NiAs-type MgSe / OFR2 / calculated smallest direct gap 2.949 eV; vs measured: MgSe (zincblende, F-43m): band gap 4.0 eV
monoclinic Ge$_4$Sn$_2$Te$_3$Se$_3$ [C2/m] / BEEF-vdW / calculated smallest direct gap 0.371 eV